DFT results

crystal, space group, theory, result
CaLaC4, C2/m, r2SCAN meta-GGA, volume 16.5 Å³ per atom
GeSi2O6, P43212, "an optimally tuned hybrid (PBE-based, with a spin-orbit correction)", "computed excess of the least direct gap over the band gap, by the optimally tuned hybrid 0.00 eV"
Au2In3Sb, I-42d, r2SCAN meta-GGA, energy of formation -0.21 eV per atom
Y2Co2H7, C2/m, r2SCAN meta-GGA, density 5.25 g/cm³; cohesive energy 3.64 eV/atom; states at Fermi level 0.071 per eV per atom